DFT results

TiMo₃SSe₇ (Cm), external pressure of 1 GPa by mBEEF => DOS near E_F (about ±0.4 eV) 0.320 states/eV per atom
Cr₆AgSe₈ (R3̄), at the lattice parameters of Mo₆AgSe₈ by r2SCAN meta-GGA => DOS near E_F (about ±0.4 eV) 0.484 states/eV per atom
CrN (I4/mmm) by WC => DOS near E_F (about ±0.4 eV) 0.746 states/eV per atom, maximum site-projected spin moment 2.270 μ_B [expt.: CrN (orthorhombic, Pnma): ordered moment 2.4 μB (for Cr)]
FeCoPd₄Ni₅ (Cm), (001) plane strained biaxially by -1.5% by BEEF-vdW => DOS near E_F (about ±0.4 eV) 1.070 states/eV per atom, spin polarization P close to the Fermi level -61.73 %, maximum site-projected spin moment 2.893 μ_B
FeBi2O6 (Pnnm) by r2SCAN meta-GGA => DOS near E_F (about ±0.4 eV) 0.267 states/eV per atom, spin polarization P close to the Fermi level 2.59 %, maximum site-projected spin moment 2.275 μ_B
Cr₃PtN (P4̄m2) by r2SCAN+SOC => DOS near E_F (about ±0.4 eV) 0.724 states/eV per atom, maximum site-projected spin moment 2.580 μ_B, maximum absolute m_orb over all atomic sites 0.016 μ_B
NbW₂Al (I4₁/amd) by TM => DOS near E_F (about ±0.4 eV) 0.823 states/eV per atom
NpSi (P21/m) by DFT (PBEsol) => DOS near E_F (about ±0.4 eV) 2.258 states/eV per atom, maximum site-projected spin moment 2.966 μ_B
Hf₄MoSi₃ (I4/mcm) by WC => DOS near E_F (about ±0.4 eV) 0.554 states/eV per atom
TiNbMoCu (Pmmm), (001) plane strained biaxially by +0.5% by BLYP => DOS near E_F (about ±0.4 eV) 0.887 states/eV per atom
GeInSbTe4 (Cm), on the lattice of GeBiSbTe4 by rev-vdW-DF2 => DOS near E_F (about ±0.4 eV) 0.287 states/eV per atom
Al5Zn (Pmma) by r2SCAN+SOC => DOS near E_F (about ±0.4 eV) 0.351 states/eV per atom
TaW3S4Se4 (Imm2), -2.4% biaxial strain in the (010) plane by HSE06+D3(BJ) => DOS near E_F (about ±0.4 eV) 0.217 states/eV per atom, energy relative to the unstrained structure 19.86 meV/atom, mean in-plane normal stress in the tension-positive convention -7.345 GPa
WTiSn₂Se₈ (C2/m), (001) plane strained biaxially by -0.5% by vdW-DF-C09 (remark: doubtful: the average over energy may be far from the value at the Fermi level itself, and can even change the other way) => DOS near E_F (about ±0.4 eV) 0.510 states/eV per atom
Si₄CSn₂Ge (P1), ordered Cm structure with 100% unlike-atom pairs by HSE06 hybrid DFT => DOS near E_F (about ±0.4 eV) 0.135 states/eV per atom
Mg₄Ta₂Ni₃Pd₃ (P4/mmm), at the lattice parameters of Mg₄Ta₂Pd₃Pt₃ by r2SCAN meta-GGA => DOS near E_F (about ±0.4 eV) 0.577 states/eV per atom
Ti₂As (Pnma) by r2SCAN meta-GGA => DOS near E_F (about ±0.4 eV) 0.772 states/eV per atom
WNbRe₂Te₈ (Imm2) by SG4 (remark: doubtful: the average over energy may be far from the value at the Fermi level itself, and can even change the other way) => DOS near E_F (about ±0.4 eV) 0.584 states/eV per atom
ordered NbMo₀.₅W₀.₅S₃Se (P1), (001) plane strained biaxially by -3% by GFN1-xTB (tight binding) => DOS near E_F (about ±0.4 eV) 0.551 states/eV per atom, energy relative to the unstrained structure 11.45 meV/atom, mean in-plane normal stress in the tension-positive convention -4.577 GPa
WPd₉Au₂ (I4/mmm) by r2SCAN meta-GGA (remark: doubtful) => DOS near E_F (about ±0.4 eV) 0.830 states/eV per atom
Sr₄Pd₈Bi₃Sb (Fmm2), +3% biaxial (010) strain at constant perpendicular cell length by DFT (PBEsol) => DOS near E_F (about ±0.4 eV) 0.453 states/eV per atom, energy relative to the unstrained structure 14.74 meV/atom, mean in-plane normal stress in the tension-positive convention 3.078 GPa
Sr₄Ca₄Mg₃Ag (P1), external pressure of 2 GPa by r2SCAN meta-GGA (remark: doubtful: the cells may differ in a second way, such as a distortion that only some of them made, so their differences needn't come from the stated change) => DOS near E_F (about ±0.4 eV) 0.878 states/eV per atom
TiCoGe (Pnma) by MS2 => DOS near E_F (about ±0.4 eV) 0.695 states/eV per atom
PtSn4 (P3121) by r2SCAN meta-GGA => DOS near E_F (about ±0.4 eV) 0.372 states/eV per atom, shear modulus (VRH average) 29.31 GPa, Young's modulus E in the Hill approximation 77.48 GPa, C11 110.7 GPa, C12 58.20 GPa, C13 50.98 GPa